Computed values

Compound  Symmetry  Method  Remark  Bulk modulus [GPa]
ScBa2TaO6  Amm2  PET-OMAD-S (machine-learned potential)  doubtful  150
Hf2N2Se  #71  GGA-PBEsol  -  137
CuW4  #87  EAM (force field)  -  229
Co5IrNi2Si4  #121  PET-OMat-S (machine-learned potential)  -  184
CsScSe2  P-3m1  GGA-PBEsol  -  42
C2MoSi2Ta3  #156  MACE-MPA-0 (machine-learned potential)  -  224
Ag2BaGaGe  #107  MACE-MPA-0 (machine-learned potential)  -  51
Sc2Au2CdCu  I4/mmm  GGA-PBEsol  -  116
BaSrZnO2Br2  Cm  GGA-PBEsol  -  41
In2MoO8Sb  #65  GGA-PBEsol  not the ground state  180
Mn4InAl  Cmmm  PET-OMat-S (machine-learned potential)  -  146
Au2Cu2Mg2ScZr  #115  PET-OMat-S (machine-learned potential)  -  97
CN5V6  #38  PET-MAD-S 1.6 (machine-learned potential)  -  271
Ir2Mg6Rh  #164  GGA-PBEsol  -  95
Mo3NbW4  #8  SevenNet-l3i5 (machine-learned potential)  -  273
Be2Nb  P6/mmm  HSE  -  170